First-principles data

Formula, Symmetry, System, Method, Compression modulus [GPa], experimental value
FeTa₂W, P4/mmm, -, LDA, 263, -
Cu₄GeS₂SnTe₄, Pmm2, superlattice period 1 + 1, PET-OMat-S (machine-learned potential), 52, -
MnNi₆Pt, P4/mmm, superlattice period 1 + 1, GGA-PBEsol, 213, -
Fe2Ni5Pd5, Pmma, 2 + 2 superlattice, EAM (force field), 158, -
zinc blende cadmium selenide, F-43m, -, GGA-PBEsol, 53, CdSe (P63mc): bulk modulus 53 GPa
Al₂Mg₄NiPd, P-3m1, superlattice period 2 + 2, EAM (force field), 65, -
S₂SeTeZn₄, I-4, -, SevenNet-0 (machine-learned potential), 58, -
Cu₃Ir₂Ru₃, P-6m2, superlattice period 1 + 1, PET-OMAD-S (machine-learned potential), 262, -